DFT results

When Ti$_{4}$CaSrBa$_{2}$O$_{12}$ [#107] is calculated with WC (remark: doubtful: it includes the strain energy of another functional's geometry), the E$_{mix}$ (ref. BaSrTi$_{2}$O$_{6}$ and BaCaTi$_{2}$O$_{6}$, both P4mm) is 0.610 meV atom⁻¹.